Compound, Space group, lab value, Method, Result
LaTiSbO6, P2/c, -, DFT-r2SCAN, crystallographic density D_x 5.48 g/cc; decomposition energy (negative if stable) -29 meV per atom; cohesive energy (E_coh) 5.99 eV atom⁻¹
TiSiS, I4/mmm, -, DFT-r2SCAN, crystallographic density D_x 3.98 g/cc; decomposition energy (negative if stable) 141 meV per atom; cohesive energy (E_coh) 5.06 eV atom⁻¹; DOS(E_F) 0.66 per eV per atom
SeO2 (selenium dioxide), Ama2, "SeO2 (selenolite, P42/mbc): density 4.162 g/cm³", DFT-r2SCAN, crystallographic density D_x 4.16 g/cc; decomposition energy (negative if stable) 11 meV per atom; cohesive energy (E_coh) 3.43 eV atom⁻¹
Na8(O2)(OH)6, P-1, -, r²SCAN+rVV10, crystallographic density D_x 2.29 g/cc; decomposition energy (negative if stable) 32 meV per atom; cohesive energy (E_coh) 3.48 eV atom⁻¹
InSb2Se3S3, P-3m1, -, r²SCAN+rVV10, crystallographic density D_x 4.95 g/cc; decomposition energy (negative if stable) 114 meV per atom; cohesive energy (E_coh) 3.12 eV atom⁻¹; DOS(E_F) 0.08 per eV per atom
Ac2CoHfO6, P21/c, -, r²SCAN+U, crystallographic density D_x 9.44 g/cc; decomposition energy (negative if stable) -30 meV per atom
KTa2Mo2Si8N16, Amm2, -, DFT-r2SCAN, crystallographic density D_x 4.85 g/cc; decomposition energy (negative if stable) 28 meV per atom; cohesive energy (E_coh) 6.05 eV atom⁻¹; DOS(E_F) 0.14 per eV per atom
SrBe4SnO7, P6_3mc, -, r²SCAN+rVV10, crystallographic density D_x 4.96 g/cc; decomposition energy (negative if stable) -30 meV per atom; cohesive energy (E_coh) 6.02 eV atom⁻¹
Ba4Al6O12(O2), Cmc21, -, DFT-r2SCAN, crystallographic density D_x 3.76 g/cc; decomposition energy (negative if stable) 18 meV per atom; cohesive energy (E_coh) 6.05 eV atom⁻¹
LiCa7Mg16F48, P1, -, DFT-r2SCAN, crystallographic density D_x 2.84 g/cc; decomposition energy (negative if stable) 59 meV per atom; cohesive energy (E_coh) 5.02 eV atom⁻¹
InGa5S6, Cm, -, DFT-r2SCAN, crystallographic density D_x 3.88 g/cc; decomposition energy (negative if stable) 11 meV per atom; cohesive energy (E_coh) 3.60 eV atom⁻¹
In2S3, I41/amd, "density 4.63 g/cm³, cohesive energy 3.45 eV per atom (heats of formation)", r²SCAN+rVV10, crystallographic density D_x 4.57 g/cc; decomposition energy (negative if stable) -35 meV per atom; cohesive energy (E_coh) 3.68 eV atom⁻¹